{"compound": "cubic scandia", "space_group": "Ia-3", "system": "Mg_Sc center, at the Sc site with 6 O neighbors (average distance 2.12 Å), spin moment 1 μB in the 0 charge state and 0 μB in the -1 charge state, with the 0 charge state in a metastable structure", "method": "HISS", "remark": "the same atoms are lower as another defect", "mass-weighted displacement ΔQ between the charge states (0/-1) [amu^½ Å]": 2.25, "largest displacement of an atom between the charge states (0/-1) [Å]": 0.22}
{"compound": "beta-silicon nitride", "system": "Ti_Si-C_Si associate, M_tot = 1 μ_B at q = +1, M_tot = 0 μ_B at q = 0, metastable state at q = 0", "method": "HISS", "mass-weighted displacement ΔQ between the charge states (+1/0) [amu^½ Å]": 1.26, "largest displacement of an atom between the charge states (+1/0) [Å]": 0.14}
{"compound": "α-quartz GeO2", "space_group": "P3121", "system": "Y on Ge's site, net spin 1 μB at charge +2 and 2 μB at charge +1", "method": "DFT-HSE06", "remark": "it has rearranged away from the named sites; the same atoms are lower as another defect; the spin is unsure; may be a broken-symmetry spin state", "mass-weighted displacement ΔQ between the charge states (+2/+1) [amu^½ Å]": 3.20, "largest displacement of an atom between the charge states (+2/+1) [Å]": 0.26}
{"compound": "antiferrodistortive STO", "system": "Os_Ti center, total magnetization (μB): 2 for q = +2, 3 for q = +1", "method": "DFT-r2SCAN", "remark": "depends on the cell's size; may include a distortion of the host itself", "mass-weighted displacement ΔQ between the charge states (+2/+1) [amu^½ Å]": 1.44, "largest displacement of an atom between the charge states (+2/+1) [Å]": 0.06}
{"compound": "rutile TiO2", "space_group": "P42/mnm", "system": "Re on Ti's site, net spin 1 μB at charge +2 and 2 μB at charge +1, in a metastable form at charge +1", "method": "DD-r2SCAN", "remark": "depends on the cell's size", "mass-weighted displacement ΔQ between the charge states (+2/+1) [amu^½ Å]": 1.73, "largest displacement of an atom between the charge states (+2/+1) [Å]": 0.09}
{"compound": "α-Al2O3", "space_group": "R-3c", "system": "interstitial Ta, net spin 2 μB at charge +1 and 1 μB at charge 0", "method": "HISS", "mass-weighted displacement ΔQ between the charge states (+1/0) [amu^½ Å]": 4.78, "largest displacement of an atom between the charge states (+1/0) [Å]": 0.55}
{"compound": "interstitial O near the a-ZrO2/a-Al2O3 interface", "system": "d = 4.4 Å into a-ZrO2 (interface 2), coordination 2 O + 1 Zr for charge +2 and 3 Zr for charge -2", "method": "DFT-HSE06", "remark": "one site in one model; includes a wider rearrangement of the stack; the defect moves or rebonds away from this site; its depth differs with its charge; this method missed its lab check; includes rebonding", "mass-weighted displacement ΔQ between the charge states (0/-2) [amu^½ Å]": 9.1}
{"compound": "O interstitial near the Si(001) interface with Al2O3", "system": "5.2 Å into the amorphous Al2O3 from interface 2, the lower (001) face of Si against Al2O3, bonded to 2 Al + 1 O at charge 0, bonded to 3 Al at charge -2", "method": "DFT-HSE06", "remark": "one site in one model; one charge is only metastable; its depth differs with its charge; this method missed its lab check; includes rebonding", "mass-weighted displacement ΔQ between the charge states (0/-2) [amu^½ Å]": 15.2}
{"compound": "4H-silicon carbide", "space_group": "P63mc", "system": "Mg_Si-Ge_Si associate, Si(h) and Si(k) sites, total magnetization 2 μ_B (q = 0) and 1 μ_B (q = -1)", "method": "DD-r2SCAN", "remark": "the pair isn't bound at some charges", "mass-weighted displacement ΔQ between the charge states (0/-1) [amu^½ Å]": 0.74, "largest displacement of an atom between the charge states (0/-1) [Å]": 0.07}
{"compound": "bixbyite indium(III) oxide", "space_group": "Ia-3", "system": "Os_In center, at the In site with 6 O neighbors (average distance 2.19 Å), spin moment 2 μB in the +3 charge state and 3 μB in the +2 charge state, with the +2 charge state in a metastable structure", "method": "DFT-r2SCAN", "mass-weighted displacement ΔQ between the charge states (+3/+2) [amu^½ Å]": 2.30, "largest displacement of an atom between the charge states (+3/+2) [Å]": 0.13}
{"compound": "IGZO", "space_group": "P2/m", "system": "V_Zn-Al_Ga associate, no cation disorder, net spin moment per supercell 1 μB in charge state -1 and 0 μB in charge state -2", "method": "DFT-r2SCAN", "remark": "one charge is never the lowest (negative U)", "mass-weighted displacement ΔQ between the charge states (-1/-2) [amu^½ Å]": 1.04, "largest displacement of an atom between the charge states (-1/-2) [Å]": 0.07}
{"compound": "zircon-type ZrSiO4", "system": "F_O center, M_tot = 1 μ_B at q = 0, M_tot = 0 μ_B at q = -1, metastable state at q = 0", "method": "DFT-r2SCAN", "remark": "one charge is never the lowest (negative U)", "mass-weighted displacement ΔQ between the charge states (0/-1) [amu^½ Å]": 2.27, "largest displacement of an atom between the charge states (0/-1) [Å]": 0.19}
{"compound": "diamond (carbon)", "system": "Li_C center, total magnetization (μB): 2 for q = -1, 1 for q = -2", "method": "HISS", "mass-weighted displacement ΔQ between the charge states (-1/-2) [amu^½ Å]": 0.50, "largest displacement of an atom between the charge states (-1/-2) [Å]": 0.09}
{"compound": "As vacancy near the HfO2/Ga-terminated GaAs(001) interface", "system": "GaAs side of interface 1 (upper cation-terminated (001) face, against HfO2), 7.6 Å deep, coordinated by 4 Ga", "method": "DFT-HSE06", "remark": "one site in one model; this method missed its lab check; includes rebonding", "mass-weighted displacement ΔQ between the charge states (+1/-1) [amu^½ Å]": 13.7}
{"compound": "HZO", "space_group": "Pc", "system": "H_i-C_O associate, O site, 2 Hf + 1 Zr neighbours at a mean 2.11 Å, net moment 1 μB at charge 0 and 0 μB at charge -1, metastable form at charge -1", "method": "DD-r2SCAN", "remark": "one charge is never the lowest (negative U)", "mass-weighted displacement ΔQ between the charge states (0/-1) [amu^½ Å]": 2.70, "largest displacement of an atom between the charge states (0/-1) [Å]": 0.37}
{"compound": "an O vacancy near the interface of GeO2 on Ge(110)", "system": "5.2 Å into the amorphous GeO2 from interface 1, at a site bonded to 2 Ge", "method": "DFT-HSE06", "remark": "one site in one model; one charge is only metastable; this method missed its lab check; includes rebonding", "mass-weighted displacement ΔQ between the charge states (+2/0) [amu^½ Å]": 27.0}